Calculated properties

manganese-doped SnO<sub>2</sub> (space group P42/mnm) with 4.17% of the tin substituted (1.1×10²¹ dopant atoms/cm³), periodically doped with neutral impurities, r2SCAN cell parameters from before doping, excluding SOC by LAK on r2SCAN geometries (remark: not checked against measurements) -> mean energy of the third-lowest minority-spin Mn d level in the conduction band (above the valence band edge) 4.01 eV, bottom of the third-lowest minority-spin Mn d level in the conduction band (above the valence band edge) 3.74 eV, top of the third-lowest minority-spin Mn d level in the conduction band (above the valence band edge) 4.15 eV, filling of the third-lowest minority-spin Mn d level in the conduction band 0.0 %, share on Mn of the third-lowest minority-spin Mn d level in the conduction band 59 %